Calculated properties

| Formula | Case | Theory | Remark | Lowest deposition temperature within the ALD window, scanned from 50 to 400 °C [°C] |
|---|---|---|---|---|
| AB-type thermal ALD process for Rh on Rh(211) (A = Rh(cod)Cp, B = HCOOH) | doses: 10 Pa for 2 s then 100 Pa for 10 s, with 5 s purges, cod: 1,5-cyclooctadiene | a mean-field microkinetic model on rev-vdW-DF2 (worse than guessing on published processes) | this model missed its lab check; every site acts as a step edge in the model; the precursor already loosens a ligand as it lands; the model has no sink for the precursor's carbon, so any that stays limits growth; rests on which adsorbates are assumed to crowd each other; the precursor may go on decomposing, so the real window may end far lower; the film may be impure; near this end, the cycles swing, perhaps falsely, and their mean is taken | 400 |